Task: estimate the r²SCAN+rVV10 result for the reaction EtSH → SEt* + H* (by S-H scission; EtSH = ethanethiol) on non-crystalline HfO$_2$ with 6.7 surface OH groups per square nanometer (A = 1.19 nm² per cell) (remark: one patch of a glass that a learned potential made; other bonds change too).
Answer: H-O distance at the transition state (a bond that the reaction forms) 1.31 Å, S-Hf distance at the transition state (a bond that the reaction forms) 2.81 Å, S-H distance at the transition state (a bond that the reaction breaks) 1.58 Å and lower bound on the transition state's imaginary frequency 631 cm-1

Q: What does r²SCAN+rVV10 give for the reaction O-SiMe3* + H2O → O-H* + SiMe3(OH) (inhibitor's displacement; following O-H* + SiMe3(NMe2) → O-SiMe3* + HNMe2; the grafted Si is bonded to one O of the surface) on hydroxyl-covered α-Al$_2$O$_3$(0001) surface bearing 15.3 bridging OH groups nm⁻² (A = 1.37 nm² per surface cell) (remark: other bonds change too; the saddle covers only part of the step)?
A: The H-O distance at the transition state (a bond that the reaction forms) is 1.02 Å, the Si-O distance at the transition state (a bond that the reaction forms) is 2.26 Å, the Si-O distance at the transition state (a bond that the reaction breaks) is 1.78 Å, the H-O distance at the transition state (a bond that the reaction breaks) is 1.56 Å and the lower bound on the transition state's imaginary frequency is 169 cm-1.

Q: What does r²SCAN+rVV10 give for the reaction OH* + AcOH → OAc* + H2O (AcOH = acetic acid) on TiN(111) ending in a complete oxygen layer at the would-be nitrogen sites, with every third O atom bonded to H (A = 0.93 nm² per cell) (remark: the saddle may be that of another motion)?
A: The H-O distance at the transition state (a bond that the reaction forms) is 1.00 Å, the Ti-O distance at the transition state (a bond that the reaction forms) is 2.06 Å, the O-H distance at the transition state (a bond that the reaction breaks) is 1.47 Å, the Ti-O distance at the transition state (a bond that the reaction breaks, shortest of 3) is 2.21 Å, the Ti-O distance at the transition state (a bond that the reaction breaks, longest of 3) is 3.60 Å and the lower bound on the transition state's imaginary frequency is 60 cm-1.

Q: What does r²SCAN+rVV10 give for the reaction O-H* + RuO4 → O-RuO3(OH)* on dried amorphous SiO$_2$ surface exposing strained Si sites (free OH density 1.4 nm⁻²) (A = 1.45 nm² per cell) (remark: one patch of a glass that a learned potential made; the slab has a lower form)?
A: The H-O distance at the transition state (a bond that the reaction forms) is 1.11 Å, the Ru-O distance at the transition state (a bond that the reaction forms) is 2.23 Å, the O-H distance at the transition state (a bond that the reaction breaks) is 1.33 Å and the lower bound on the transition state's imaginary frequency is 776 cm-1.

Task: estimate the r²SCAN+rVV10 result for the reaction EtOH → OEt* + H* (by O-H scission; EtOH = ethanol) on amorphous TiO2 with 4.1 OH per nm² (1.46 nm² cell) (remark: one patch of a glass that a learned potential made; the saddle may be that of another motion).
Answer: H-O distance at the transition state (a bond that the reaction forms) 0.97 Å, O-Ti distance at the transition state (a bond that the reaction forms) 1.77 Å, O-H distance at the transition state (a bond that the reaction breaks) 4.71 Å and lower bound on the transition state's imaginary frequency 145 cm-1

Q: What does r²SCAN+rVV10 give for the reaction Hacac → acac* + H* (by O-H scission; Hacac = acetylacetone (enol)) on hydroxylated m-ZrO$_2$(-111) slab carrying 4.5 bridging OH per nm² (A = 1.33 nm² per cell)?
A: The H-O distance at the transition state (a bond that the reaction forms) is 1.43 Å, the O-Zr distance at the transition state (a bond that the reaction forms) is 2.25 Å, the O-H distance at the transition state (a bond that the reaction breaks) is 1.09 Å and the lower bound on the transition state's imaginary frequency is 451 cm-1.

Task: estimate the r²SCAN+rVV10 result for the reaction C4H10O3P* + H2 → BuPO3H2 + H* at a full inhibitor layer of butylphosphonic acid (bound by BuPO3H2 → PC4H10O3* + ½ H2; 5.7 per nm²) on clean (0001) surface of ruthenium (A = 1.57 nm² per cell).
Answer: H-O distance at the transition state (a bond that the reaction forms) 1.24 Å, H-H distance at the transition state (a bond that the reaction breaks) 1.06 Å, O-Ru distance at the transition state (a bond that the reaction breaks, shortest of 3) 2.10 Å, O-Ru distance at the transition state (a bond that the reaction breaks, longest of 3) 2.40 Å, lower bound on the transition state's imaginary frequency 1005 cm-1 and zero-point correction to the transition-state energy (relative to the separated reactants) 0.06 eV

Q: What does r²SCAN+rVV10 give for the reaction C4H12NOSi* + H2 → C4H13NOSi + H* at a full inhibitor layer of bis(dimethylamino)dimethylsilane (bound by SiMe2(NMe2)2 + H* → SiC4H12N* + C2H7N; 1.4 per nm²) on Cu$_2$O(100) with 5.6 bridging OH per 100 Å² (model for the native oxide on copper) (A = 1.43 nm² per cell)?
A: The H-O distance at the transition state (a bond that the reaction forms) is 1.41 Å, the H-Cu distance at the transition state (a bond that the reaction forms) is 1.55 Å, the H-H distance at the transition state (a bond that the reaction breaks) is 0.93 Å, the O-Cu distance at the transition state (a bond that the reaction breaks, shorter of two) is 1.85 Å, the O-Cu distance at the transition state (a bond that the reaction breaks, longer of two) is 2.83 Å and the lower bound on the transition state's imaginary frequency is 389 cm-1.

Q: What does r²SCAN+rVV10 give for the reaction C5HF6O2* + H2 → Hhfac + H* at a full inhibitor layer of hexafluoroacetylacetone (enol) (bound by Hhfac + NH2* → C5HO2F6* + NH3; 1.7 per nm²) on a-Si$_3$N$_4$ surface bearing 4.3 NH$_2$ groups and 4.3 NH groups per nm² (A = 1.16 nm² per cell) (remark: one patch of a glass that a learned potential made; the slab has a lower form)?
A: The H-O distance at the transition state (a bond that the reaction forms) is 1.37 Å, the H-Si distance at the transition state (a bond that the reaction forms) is 1.71 Å, the H-H distance at the transition state (a bond that the reaction breaks) is 0.88 Å, the O-Si distance at the transition state (a bond that the reaction breaks) is 1.91 Å, the lower bound on the transition state's imaginary frequency is 531 cm-1 and the zero-point correction to the transition-state energy (relative to the separated reactants) is 0.16 eV.

Q: What does r²SCAN+rVV10 give for the reaction C2H5O* + H2O → EtOH + OH* at a full inhibitor layer of ethanol (bound by EtOH → C2H5O* + ½ H2; 5.9 per nm²) on bare Mo(110) (1.54 nm² cell) (remark: the reference surface relaxed to a lower form)?
A: The H-O distance at the transition state (a bond that the reaction forms) is 1.32 Å, the O-H distance at the transition state (a bond that the reaction breaks) is 1.11 Å, the O-Mo distance at the transition state (a bond that the reaction breaks, shorter of two) is 2.27 Å, the O-Mo distance at the transition state (a bond that the reaction breaks, longer of two) is 2.36 Å, the lower bound on the transition state's imaginary frequency is 267 cm-1 and the zero-point correction to the transition-state energy (relative to the separated reactants) is 0.00 eV.

Q: What does r²SCAN+rVV10 give for the reaction MoO2Cl* + H2 → (MoO2Cl·H2)* (with its H-H bond parted) on amorphous WO3 with 4.1 OH per nm² (a model of tungsten's native oxide), carrying the product of O-H* + MoO2Cl2 → O-MoO2Cl* + HCl (1.46 nm² cell) (remark: one patch of a glass that a learned potential made; the precursor's own reaction is doubtful)?
A: The H-O distance at the transition state (a bond that the reaction forms, shorter of two) is 1.27 Å, the H-O distance at the transition state (a bond that the reaction forms, longer of two) is 1.29 Å, the H-H distance at the transition state (a bond that the reaction breaks) is 1.05 Å and the lower bound on the transition state's imaginary frequency is 1689 cm-1.